Crystal & Symmetry & System & Method & Remark & Calculated Eg (direct) [eV] \\
\hline
half-Heusler YPdSb & F-43m & - & DFT-LDA & - & 1.177 \\
antiperovskite Ca3SnO & Pm-3m & -4.5% uniaxial strain along [111] & DFT (r2SCAN) & doubtful: the gap is so narrow that the bands may be crossed or inverted & 0.028 \\
SrSb2Sc2O7 & R32 & - & TASK & - & 5.074 \\
calcium metaniobate (CaNb₂O₆) & C2/m & fixed SrNb₂O₆ cell & DFT (r2SCAN) & - & 4.167 \\